Computed values

AM05 gives InGaAl₄N₂As₄ (space group Cm) (remark: doubtful: it includes the strain energy of another functional's geometry) a formation enthalpy of -0.29 eV atom⁻¹.
r2SCAN+D3(BJ)-ATM predicts that La2SeSO6Cl2 (space group Pm) has a formation enthalpy of -2.31 eV atom⁻¹.
TM gives Cs₂CuPbF₆ (space group Fm3̄m) a formation enthalpy of -2.39 eV atom⁻¹.
SevenNet-0 (machine-learned potential) predicts that La3NOS2 (space group C2/m) has a formation enthalpy of -2.41 eV atom⁻¹.
MS2 predicts that aluminum arsenide (space group P4₂/mnm) (remark: doubtful: it includes the strain energy of another functional's geometry) has a formation enthalpy of -0.52 eV atom⁻¹. In the lab, AlAs (F-43m) shows a formation enthalpy of -27.8 kcal/mol (298 K).
DFT-LDA predicts that SrZnAsF (space group P4/nmm) has a formation enthalpy of -2.01 eV atom⁻¹.
HSE gives YLu3Sb2Te2 (space group Cm) a formation enthalpy of -1.36 eV atom⁻¹.
GGA-PBEsol gives KAuCdS₂ (space group P2/c) a formation enthalpy of -0.69 eV atom⁻¹.